{"compound": "O vacancy with added F near the interface of SiO2 on the polar faces of 4H-SiC (model 3)", "system": "0.8 Å into the amorphous SiO2 from interface 1, the Si face (0001) of 4H-SiC against SiO2", "method": "hybrid DFT (HSE06)", "remark": "one site in one model; its depth differs with its charge; not checked against measurements", "binding energy (positive if bound) relative to interstitial F 3.1 Å into the amorphous SiO2 (Fermi level at the VBM of 4H-SiC) [eV]": 4.34}